compound; system; theory; remark; mean Born effective charge Z*aa of O [e]; average Born effective charge of O along the b axis [e]; mean Born effective charge Z*cc of O [e]
a (100) superlattice of anatase TiO2 and ZrO2; 3 and 1 cation planes in turn, stress-free, space group P21/m, the ideal anatase cell's axes; PBEsol on r2SCAN+rVV10 geometries; not checked against measurements; -3.11; -3.05; -2.74
perovskite (CaTiO₃)_8 containing 4 Ca-site Ba and 4 Ti-site Hf; one SQS supercell relaxed to zero stress, P1 symmetry, pseudocubic a ≤ b ≤ c; PBEsol on r2SCAN+rVV10 geometries; not checked against measurements; -2.90; -2.88; -2.73